At the HSE06 level, Ti substituting for Si in 4H-CSi (4H polytype, charge -1, spin 1/2, on the quasi-cubic site of Si, about C1 symmetry, nucleus: C with 3 Si at 1.84 to 1.85 Å and 1 Ti at 2.12 Å, 2.12 Å from the atom with the most spin) (remark: not fully relaxed; sensitive to the k-mesh) shows a ¹³C hyperfine tensor eigenvalue with the smallest absolute value of -13.0 MHz, a principal ¹³C hyperfine coupling constant of intermediate magnitude of -13.3 MHz, a largest-magnitude principal component of the carbon-13 HFC tensor of -15.7 MHz and a core contribution to A_iso(¹³C) of 1.33 MHz.